formula & space group & theory & transverse sound velocity v_t of the polycrystalline aggregate [km/s] & Θ_D (elastic) [K] \\
\hline
Sc4CSeS2 & P-1 & PBEsol & 4.311 & 557.2 \\